Formula; Case; Theory; Remark; Result
gaseous WF5(NHMe); name: pentafluoro(methylamido)tungsten; ωB97X-D3(BJ); -; "distance from the W centre to the nearest ligand F atom 1.842 angstrom; longest W–F distance from the central atom to a ligand 1.873 angstrom; tungsten–nitrogen distance 1.922 angstrom; smallest angle subtended at tungsten by two bonded fluorine atoms 84 degrees; largest angle subtended at W by two F atoms 170 degrees; F-W-N bond angle (min.) 84 degrees"
gaseous WF5I; -; PBE0-D3(BJ); -; "d_min(W-F), central atom to ligand 1.836 angstrom; r_max(W–F), central atom to ligand 1.846 angstrom; R(W-I), central atom-ligand 2.632 angstrom; q(W) of the central atom, IAO 2.21 e; q_Bader(W), central atom 3.28 e"
gaseous WF5(NHMe)⁺; doublet, cation of: pentafluoro(methylamido)tungsten; ωB97X-D3(BJ); the ion is at best metastable; "distance from the W centre to the nearest ligand F atom 1.797 angstrom; longest W–F distance from the central atom to a ligand 1.816 angstrom; tungsten–nitrogen distance 2.180 angstrom; smallest angle subtended at tungsten by two bonded fluorine atoms 89 degrees; largest angle subtended at W by two F atoms 165 degrees; F-W-N bond angle (min.) 82 degrees"
gaseous WF5(NEt2); -; PBE0-D3(BJ); -; "d_min(W-F), central atom to ligand 1.852 angstrom; r_max(W–F), central atom to ligand 1.876 angstrom; R(W-N), central atom-ligand 1.915 angstrom; q(W) of the central atom, IAO 2.31 e; q_Bader(W), central atom 3.38 e"